DFT results

DFT-r2SCAN run on Si vacancy near the interface of SiO2 on the polar faces of 4H-SiC (model 3), 5.8 Å into the 4H-SiC from interface 1, the Si face, (0001), of 4H-SiC against SiO2, at a site bonded to 4 C (remark: one site in one model; the defect moves or rebonds away from this site; the same calculation in HSE06 missed its lab check) finished: defect effective U parameter centered on charge state -1 = 0.69 eV
DFT-HSE06 run on oxygen vacancy near the a-ZrO2/a-SiO2 interface, 5.7 Å into the amorphous ZrO2 from interface 2, at a site bonded to 3 Zr (remark: one site in one model; this method missed its lab check) finished: defect effective U parameter centered on charge state 0 = 1.14 eV, defect effective U parameter centered on charge state -1 = 0.12 eV
DFT-r2SCAN run on N on O's site in amorphous Ga-Zn oxide (Ga:Zn = 5:1), at an O site originally bonded to Ga at 1.81 Å, Ga at 1.92 Å, Zn at 2.02 Å (remark: a learned potential made the glass; not checked against measurements, and a related check on crystals missed; a single hole may be bound too weakly; one site in one model) finished: effective correlation energy U_eff = 0.36 eV
DFT-r2SCAN run on vacant O site near the junction of HfSiO4 with the (001) surface of Si, 4.0 Å into the amorphous HfSiO4 from interface 1, the upper (001) face of Si against HfSiO4, at a site bonded to 2 Hf + 1 Si (remark: one site in one model; includes a wider rearrangement of the stack; a nearby site is lower; a lower state of another sort isn't counted; the defect moves or rebonds away from this site; not converged with the cell's size; a lower structure may be missing; the same calculation in HSE06 missed its lab check) finished: defect effective U parameter centered on charge state +1 = 0.36 eV